| formula | space group | theory | remark | lowest optical phonon frequency at Γ (imaginary shown as negative) [cm^-1] |
|---|---|---|---|---|
| trigonal Hf₄Si₂CN | P3̄m1 | MACE-MPA-0 (machine-learned potential) | - | 60.29 |
| orthorhombic PtCo₅Al₆ | Cmmm | SevenNet-l3i5 (machine-learned potential) | - | 95.49 |
| cubic In₂CaGe | Fm3̄m | DFT-HSE06 | - | 80.00 |
| tetragonal Sc₃NiZn₂ | P4/mmm | PET-OMat-S (machine-learned potential) | - | 95.35 |
| orthorhombic MnNi₅Ga₆ | Immm | PET-OMat-S (machine-learned potential) | not the ground state | 67.59 |
| Sr3PtAl2InSi2 | Amm2 | PET-OMAD-S (machine-learned potential) | - | 85.05 |
| TiMnPd6 | P4/mmm | PET-OMat-S (machine-learned potential) | - | 96.47 |
| triclinic C₆H₁₂Cl₂HgN₄S₃ | P1̄ | SevenNet-0+D3(BJ) (machine-learned potential) | - | 24.29 |
| RuGe4 | P3121 | PET-OMat-S (machine-learned potential) | - | 76.34 |
| cubic YAuPd₄ | F4̄3m | PET-OMat-S (machine-learned potential) | - | 20.43 |
| tetragonal TiMnIrPd | P4₂/mmc | DFT-PBEsol | - | 97.63 |
| rhombohedral Mg₂Hg₂SSe₃ | R3m | PET-MAD-S 1.6 (machine-learned potential) | - | 21.40 |